Calculated properties

Crystal; Symmetry; Case; Theory; Result; observed
HfZrSe2Te2; P2/m, #10; ultrathin sheet, 1L; r2SCAN; density of states within about 0.2 eV of the Fermi level 0.108 states/eV per atom; -
cinnabar (HgS); P3221, #154; -; PBE+D3(BJ); "lattice constant a 4.162 Å; lattice constant c 9.508 Å"; a = 4.149, c = 9.495 Å (cinnabar, 298 K, X-ray diffraction)
KO3Cl phase II; -; (11-20)-oriented surface, 14.3 Å slab; r²SCAN+D3(BJ); ionization potential 6.69 eV; -
InGaP2; R-3m, #166; -; PBE; "density of states within about 0.2 eV of the Fermi level 0.562 states/eV per atom; mean Fermi velocity 6.653 10⁵ m/s"; -
TiIrO4; Cmmm, #65; (100)-oriented surface, 6.4 Å slab; PBEsol; surface energy 1.27 J/m²; -
Ca2SeO; P4/mmm, #123; -; PBEsol; highest zone-centre vibration of the computed cell 327.8 cm⁻¹; -
Y2Al2GeSi; Amm2, #38; -; PBE; density of states within about 0.2 eV of the Fermi level 0.272 states/eV per atom; -
C40 VSi2; -; (0001)-oriented surface, 10.6 Å slab; r2SCAN; net moment 0.26 μB per atom; -